- amorphous Ga-Zn oxide (Ga:Zn = 2:1), O atom (bonded to 2 Ga and 1 Zn at 1.86 to 1.99 Å), defect-free, quenched sample 5: r²SCAN with semicore states (remark: such values missed their lab check; a learned potential made the glass) oxygen-17 quadrupolar coupling C_Q 3.39 MHz
- amorphous indium-gallium oxide (2:1 In:Ga), O atom (bonded to 3 In and 1 Ga at 1.87 to 2.30 Å), sample 7, generated by quenching, no defect introduced: LAK on r²SCAN geometries (remark: such values missed their lab check; a learned potential made the glass) oxygen-17 quadrupolar coupling C_Q 3.50 MHz
- low-density amorphous structure of InGaZnO$_{4}$ at 5.53 grams per cubic centimetre, O atom (bonded to 1 In and 2 Ga; 3.71 Å from the defect) at interstitial H (charge +1; as a hydroxyl; nearest metals In at 2.5 Å, In at 2.6 Å, Ga at 2.9 Å, In at 3.2 Å and In at 3.5 Å): HSE06 on r²SCAN geometries (remark: such values missed their lab check; a learned potential made the glass; the sign means little, as η is near 1) oxygen-17 quadrupolar coupling C_Q 5.27 MHz
- In-Ga-Zn oxide (amorphous, 3:1:1 metal atomic ratio), O atom (bonded to 3 In and 1 Ga; 3.64 Å from the defect) at an O vacancy holding two H (charge 0; as two H on metals; the missing O was bonded to 4 In; nearest metals In at 2.1 Å, In at 2.2 Å, In at 2.4 Å, In at 2.6 Å and In at 3.8 Å): HSE06 on r²SCAN geometries (remark: such values missed their lab check; a learned potential made the glass; the structure isn't a minimum in HSE06) oxygen-17 quadrupolar coupling C_Q 2.23 MHz
- amorphous indium-gallium oxide (1:2 In:Ga), O atom (bonded to 3 In and 1 Ga at 2.12 to 2.20 Å), sample 5, generated by quenching, no defect introduced: r²SCAN with semicore states (remark: such values missed their lab check; a learned potential made the glass) oxygen-17 quadrupolar coupling C_Q 2.25 MHz
- In-Ga-Zn oxide (amorphous, 10:1:1 metal atomic ratio), O atom (bonded to 3 In; 3.60 Å from the defect) at an O vacancy (charge +2; the missing O was bonded to 2 In and 1 Ga; nearest metals Ga at 2.1 Å, In at 2.4 Å, In at 2.4 Å, Zn at 2.9 Å and In at 3.5 Å): LAK on r²SCAN geometries (remark: such values missed their lab check; a learned potential made the glass) oxygen-17 quadrupolar coupling C_Q 2.26 MHz
- amorphous In-Ga-Zn oxide (In:Ga:Zn = 2:1:3), O atom (bonded to 2 In, 1 Ga and 1 Zn; 2.85 Å from the defect) at an O vacancy (charge +2; the missing O was bonded to 2 In and 2 Zn; nearest metals In at 2.4 Å, In at 2.4 Å, Zn at 2.6 Å, Zn at 3.4 Å and Zn at 3.5 Å): HSE06 on r²SCAN geometries (remark: such values missed their lab check; a learned potential made the glass) oxygen-17 quadrupolar coupling C_Q 2.01 MHz
- In-Ga-Zn oxide (amorphous, 4:1:1 metal atomic ratio), O atom (bonded to 3 In and 1 Ga; 3.27 Å from the defect) at an O vacancy (charge 0; the missing O was bonded to 3 In and 1 Zn; nearest metals In at 1.9 Å, In at 2.2 Å, Zn at 2.5 Å, In at 2.6 Å and Ga at 3.2 Å): HSE06 on r²SCAN geometries (remark: such values missed their lab check; a learned potential made the glass; the sign means little, as η is near 1) oxygen-17 quadrupolar coupling C_Q 2.20 MHz
- amorphous indium-gallium oxide (1:1 In:Ga), O atom (bonded to 1 In and 2 Ga; to 1 In and 3 Ga without the defect; 3.75 Å from the defect) at an O vacancy holding two H (charge +2; as one H on metal and a hydroxyl; the missing O was bonded to 3 In and 1 Ga; nearest metals In at 2.0 Å, In at 2.2 Å, Ga at 2.4 Å, In at 2.8 Å and In at 3.8 Å): LAK on r²SCAN geometries (remark: such values missed their lab check; a learned potential made the glass) oxygen-17 quadrupolar coupling C_Q 4.26 MHz
- amorphous In-Ga oxide (In:Ga = 1:5), O atom (bonded to 3 Ga; 2.33 Å from the defect) at an O vacancy (charge +2; the missing O was bonded to 3 Ga; nearest metals Ga at 1.8 Å, Ga at 2.3 Å, Ga at 2.4 Å, Ga at 2.5 Å and In at 3.5 Å): r²SCAN (remark: such values missed their lab check; a learned potential made the glass) oxygen-17 quadrupolar coupling C_Q 5.40 MHz, quadrupole asymmetry parameter η 0.33
- In-Ga-Zn oxide (amorphous, 2:1:2 metal atomic ratio), O atom (bonded to 1 In and 2 Zn; 2.89 Å from the defect) at an O vacancy holding one H (charge +1; as H on metal; the missing O was bonded to 2 In and 1 Zn; nearest metals In at 2.1 Å, Zn at 2.5 Å, Zn at 2.6 Å, In at 2.7 Å and Zn at 3.2 Å): LAK on r²SCAN geometries (remark: such values missed their lab check; a learned potential made the glass) oxygen-17 quadrupolar coupling C_Q 4.79 MHz
- In-Ga-Zn oxide (amorphous, 1:2:1 metal atomic ratio), O atom (bonded to 2 Ga and 1 Zn; 3.33 Å from the defect) at interstitial H (charge -1; as H on metal; nearest metals In at 1.7 Å, Ga at 1.8 Å, Ga at 2.5 Å, Zn at 3.1 Å and Ga at 3.4 Å): r²SCAN (remark: such values missed their lab check; a learned potential made the glass; usually not the lowest form at this charge; includes a lasting rearrangement of the glass) oxygen-17 quadrupolar coupling C_Q 5.75 MHz, quadrupole asymmetry parameter η 0.31